O2 interstitial in amorphous In-Ga oxide with a cation ratio of In:Ga = 1:5 by DFT-HSE06 (remark: a learned potential made the glass; not checked against measurements, and a related check on crystals missed) => standard deviation of the defect transition level between charge states 0 and -2 across sites neighbouring voids 0.14 eV, standard deviation of the defect transition level between charge states 0 and -1 across sites neighbouring voids 0.31 eV, standard deviation of the defect transition level between charge states -1 and -2 across sites neighbouring voids 0.12 eV